Computed values

compound & symmetry & system & theory & remark & surface energy γ [J/m2] \\
\hline
Zr2FeIn & P4/mmm & (110) surface, 8.9 Å film & r2SCAN meta-GGA & doubtful & 1.52 \\
Y2ScZn & P4mm & (110) surface, 4.8 Å film & r2SCAN meta-GGA & - & 1.02 \\